| Formula | Symmetry | Functional | Remark | min. internuclear distance [angstrom] |
|---|---|---|---|---|
| InScO3 | C2/m | DFT (PBEsol) | - | 1.988 |
| ScBN2 | C2/m | DFT (PBE) | - | 1.422 |
| InGaAlN3 | P21 | DFT-LDA | - | 1.878 |
| In4AlGaAs6 | Cm | DFT (r2SCAN) | - | 2.451 |
| SnGe4Se2Te3 | Cm | DFT (PBEsol) | - | 2.623 |
| FeNiSi2 | P21 | DFT (PBE) | - | 2.286 |
| Cr3Fe2 | C2/m | DFT-LDA | - | 2.353 |
| B-tantalum pentoxide | - | DFT (r2SCAN) | - | 1.843 |
| NaLiAl2O4 | C2/m | DFT (PBEsol) | - | 1.907 |
| SnGe2Te3 | Cm | DFT (PBEsol) | - | 2.830 |
| Li2VO2F | C2/m | DFT (r2SCAN) | - | 1.954 |
| Fe4Co | C2/m | DFT (PBEsol) | doubtful | 2.388 |